Computed values

According to r2SCAN+rVV10, Sr3ThTl2Pb6 (P-3m1, #164) has a formation energy per atom of -0.4 eV per atom.
According to r2SCAN+rVV10, ScAsS3 (Pnma) has a formation energy per atom of -1.1 eV per atom.
According to r2SCAN, Mg8AlO (P-3m1) has a formation energy per atom of -0.5 eV per atom.
In experiments on PtS2 (P-3m1), the formation enthalpy is -26.64 kcal/mol, or -0.3851 eV/atom (298 K). At the r2SCAN+rVV10 level, PtS2 (R-3m, #166) shows a formation energy per atom of -0.4 eV per atom.
At the r2SCAN+rVV10 level, GaSi2Se (P3m1) shows a formation energy per atom of -0.3 eV per atom.
At the r2SCAN level, Tc3H (R-3c, #167) shows a formation energy per atom of 0.0 eV per atom.
According to PBEsol, Ni3As (I4/mmm, #139) has a formation energy per atom of -0.2 eV per atom.
At the r2SCAN+U level, KNaNi2O4 (P2_1/c, #14) shows a formation energy per atom of -1.3 eV per atom.
According to r2SCAN+rVV10, Sr3Ge2P2 (P2_1/m, #11) has a formation energy per atom of -0.9 eV per atom.
At the PBEsol level, Be12SiB6 (P3m1, #156) shows a formation energy per atom of 0.0 eV per atom.
At the HSE06 level, AlSbO4 (Cmmm, #65) shows a formation energy per atom of -2.1 eV per atom.
According to r2SCAN, Ba9La2Ti12O36 (Cm, #8) has a formation energy per atom of -3.4 eV per atom.